tetragonal TlBaSe2 (I-42m, No. 121) was studied in r²SCAN+rVV10, where its min. optical phonon freq. equals 34 cm-1 and its highest zone-centre phonon wavenumber with the longitudinal-optical (LO) correction equals 173 cm-1.
BN9 (R3) was studied in r²SCAN+D4, where its min. optical phonon freq. equals 60 cm-1, its highest zone-centre phonon wavenumber with the longitudinal-optical (LO) correction equals 2274 cm-1 and its total bandwidth of hyperbolic dispersion equals 130 cm-1.
NaTlIn2Se4 (I422) was studied in r²SCAN+rVV10, where its min. optical phonon freq. equals 25 cm-1, its highest zone-centre phonon wavenumber with the longitudinal-optical (LO) correction equals 238 cm-1 and its in-phase vibration frequency of Na and its periodic replicas equals 82 cm-1.
WO(SeO3)2 (P1) was studied in r²SCAN+rVV10, where its min. optical phonon freq. equals 76 cm-1, its highest zone-centre phonon wavenumber with the longitudinal-optical (LO) correction equals 980 cm-1, its total bandwidth of hyperbolic dispersion equals 656 cm-1 and its frequency of the softest polar mode equals 76 cm-1.
rhombohedral CaInCl3 (R-3, No. 148) was studied in r²SCAN+rVV10, where its min. optical phonon freq. equals 43 cm-1 and its maximum vibrational wavenumber equals 303 cm-1.
ZnBe2Cl6 (Ibam) was studied in r²SCAN+rVV10, where its min. optical phonon freq. equals 44 cm-1, its highest zone-centre phonon wavenumber with the longitudinal-optical (LO) correction equals 671 cm-1, its total bandwidth of hyperbolic dispersion equals 159 cm-1 and its frequency of the softest polar mode equals 175 cm-1.
rhombohedral Sr4BN3F2 (R-3m, No. 166) was studied in r²SCAN+rVV10, where its min. optical phonon freq. equals 46 cm-1, its highest zone-centre phonon wavenumber with the longitudinal-optical (LO) correction equals 1859 cm-1 and its total bandwidth of hyperbolic dispersion equals 337 cm-1.
Within r²SCAN+rVV10, Cs3Bi2Br9 (P-3m1) is found to have a min. optical phonon freq. of 16 cm-1 and a maximum vibrational wavenumber of 195 cm-1.